Computed values

In2GaN3 [P3m1] / PET-OMat-S (machine-learned potential) / volume: 15 Å³ per atom